DFT results

We ran RPBE on r2SCAN geometries on Cd diffusing by the vacancy mechanism in cubic IrAl in Pm-3m, #221 (Ir-site substitutional–vacancy pair, vacancy also on the Ir site) (remark: the same calculation in r2SCAN missed its lab check; an upper bound) and found that its diffusion activation energy at constant vacancy concentration is 4.13 eV. When Fe migration by the vacancy mechanism in Ta2AlC in P63/mmc (on Al's site, paired with a vacancy of Al) is calculated with optB86b-vdW on r2SCAN geometries (remark: the same calculation in r2SCAN missed its lab check), the diffusion activation energy at constant vacancy concentration is 0.90 eV. We ran optB86b-vdW on r2SCAN geometries on Sc diffusing by the vacancy mechanism in cubic RuSi in Pm-3m, #221 (Si-site substitutional–vacancy pair, vacancy also on the Si site) (remark: the same calculation in r2SCAN missed its lab check) and found that its diffusion activation energy at constant vacancy concentration is 3.19 eV. We ran PBEsol on r2SCAN geometries on Ca migration by the vacancy mechanism in MoN in Pnma (on Mo's site, paired with a vacancy of Mo, axes b < c < a) (remark: the same calculation in r2SCAN missed its lab check; the perfect host can distort, which makes this less sure; a structure wasn't relaxed in its final electronic state) and found that its diffusion activation energy at constant vacancy concentration is 2.79 eV. When Rh migration by the vacancy mechanism in Ti2AlN in P63/mmc (on Al's site, paired with a vacancy of Al) is calculated with optB86b-vdW on r2SCAN geometries (remark: the same calculation in r2SCAN missed its lab check), the diffusion activation energy at constant vacancy concentration is 0.84 eV. We ran PBEsol on r2SCAN geometries on Hf diffusing by the vacancy mechanism in hexagonal TaN in P-62m, #189 (Ta-site substitutional–vacancy pair, vacancy also on the Ta site) (remark: the same calculation in r2SCAN missed its lab check; may not be converged with the cell's size) and found that its diffusion activation energy at constant vacancy concentration is 3.87 eV. When Mo diffusing by the vacancy mechanism in orthorhombic TiSi₂ in Cmcm, #63 (on the Ti site, paired with a V_Ti, axes a < c < b) is calculated with PBEsol on r2SCAN geometries (remark: the same calculation in r2SCAN missed its lab check), the diffusion activation energy at constant vacancy concentration is 5.03 eV. We ran RPBE on r2SCAN geometries on Sn diffusing by the vacancy mechanism in cubic RuTi in Pm-3m, #221 (Ru-site substitutional–vacancy pair, vacancy also on the Ru site) (remark: the same calculation in r2SCAN missed its lab check; a structure wasn't relaxed in its final electronic state; an upper bound) and found that its diffusion activation energy at constant vacancy concentration is 3.77 eV. We ran r2SCAN meta-GGA on Al diffusing by the vacancy mechanism in hexagonal Pd₂Si in P-62m, #189 (Pd-site substitutional–vacancy pair, vacancy also on the Pd site) (remark: this method missed its lab check) and found that its diffusion activation energy at constant vacancy concentration is 0.95 eV. When Rh diffusing by the vacancy mechanism in hexagonal MoC in P-6m2, #187 (C-site substitutional–vacancy pair, vacancy also on the C site) is calculated with optB86b-vdW on r2SCAN geometries (remark: the same calculation in r2SCAN missed its lab check; an upper bound), the diffusion activation energy at constant vacancy concentration is 1.79 eV. When Os diffusing by the vacancy mechanism in hexagonal NbSi₂ in P6₂22, #180 (Nb-site substitutional–vacancy pair, vacancy also on the Nb site) is calculated with optB86b-vdW on r2SCAN geometries (remark: the same calculation in r2SCAN missed its lab check; an upper bound), the diffusion activation energy at constant vacancy concentration is 4.64 eV. When Ni diffusing by the vacancy mechanism in cubic PtAl₂ in Fm-3m, #225 (Al-site substitutional–vacancy pair, vacancy also on the Al site) is calculated with PBEsol on r2SCAN geometries (remark: the same calculation in r2SCAN missed its lab check), the diffusion activation energy at constant vacancy concentration is 0.90 eV. We ran RPBE on r2SCAN geometries on Sb diffusing by the vacancy mechanism in trigonal Nb₂N in P-31m, #162 (Nb-site substitutional–vacancy pair, vacancy also on the Nb site) (remark: the same calculation in r2SCAN missed its lab check) and found that its diffusion activation energy at constant vacancy concentration is 2.49 eV. We ran r2SCAN meta-GGA on Mo diffusing by the vacancy mechanism in cubic OsAl in Pm-3m, #221 (begun from Mo on an Os site and an Os vacancy, lowest pair configuration with Mo relocated to an Al site) (remark: this method missed its lab check; an upper bound) and found that its diffusion activation energy at constant vacancy concentration is 2.63 eV. We ran r2SCAN meta-GGA on Ga migration by the vacancy mechanism in IrO2 in P42/mnm (on Ir's site, paired with a vacancy of Ir) (remark: this method missed its lab check) and found that its diffusion activation energy at constant vacancy concentration is 4.82 eV. When La diffusing by the vacancy mechanism in hexagonal NbB₂ in P6/mmm, #191 (Nb-site substitutional–vacancy pair, vacancy also on the Nb site) is calculated with PBEsol on r2SCAN geometries (remark: the same calculation in r2SCAN missed its lab check), the diffusion activation energy at constant vacancy concentration is 6.00 eV. We ran RPBE on r2SCAN geometries on Mo diffusing by the vacancy mechanism in cubic AuAl₂ in Fm-3m, #225 (Al-site substitutional–vacancy pair, vacancy also on the Al site) (remark: the same calculation in r2SCAN missed its lab check; may not be converged with the cell's size; a moment differs between the k-meshes) and found that its diffusion activation energy at constant vacancy concentration is 0.94 eV. We ran optB86b-vdW on r2SCAN geometries on K diffusing by the vacancy mechanism in hexagonal TaSi₂ in P6₂22, #180 (Si-site substitutional–vacancy pair, vacancy also on the Si site) (remark: the same calculation in r2SCAN missed its lab check) and found that its diffusion activation energy at constant vacancy concentration is 0.59 eV. We ran r2SCAN meta-GGA on vanadium diffusing by the vacancy mechanism in tetragonal Ru₂Al₃ in I4/mmm, #139 (Ru-site substitutional–vacancy pair, vacancy also on the Ru site) (remark: this method missed its lab check; an upper bound) and found that its diffusion activation energy at constant vacancy concentration is 2.99 eV. When Sb diffusing by the vacancy mechanism in hexagonal Ti₃SiC₂ in P6₃/mmc, #194 (Si-site substitutional–vacancy pair, vacancy also on the Si site) is calculated with r2SCAN meta-GGA (remark: this method missed its lab check), the diffusion activation energy at constant vacancy concentration is 0.61 eV. When Hf migration by the vacancy mechanism in ZrN in Fm-3m (on Zr's site, paired with a vacancy of Zr) is calculated with RPBE on r2SCAN geometries (remark: the same calculation in r2SCAN missed its lab check), the diffusion activation energy at constant vacancy concentration is 4.19 eV. We ran PBEsol on r2SCAN geometries on Cd diffusing by the vacancy mechanism in cubic ScAl in Pm-3m, #221 (Al-site substitutional–vacancy pair, vacancy also on the Al site) (remark: the same calculation in r2SCAN missed its lab check; the whole cell distorts, so it may depend on the cell's size; an upper bound) and found that its diffusion activation energy at constant vacancy concentration is 2.61 eV. When Sc diffusing by the vacancy mechanism in cubic TiC in Fm-3m, #225 (Ti-site substitutional–vacancy pair, vacancy also on the Ti site) is calculated with optB86b-vdW on r2SCAN geometries (remark: the same calculation in r2SCAN missed its lab check; an upper bound; a lower path may be missing), the diffusion activation energy at constant vacancy concentration is 5.60 eV. When Ga diffusing by the vacancy mechanism in orthorhombic ZrSi₂ in Cmcm, #63 (Si-site substitution with a V_Si partner, c < a < b setting) is calculated with PBEsol on r2SCAN geometries (remark: the same calculation in r2SCAN missed its lab check), the diffusion activation energy at constant vacancy concentration is 1.25 eV.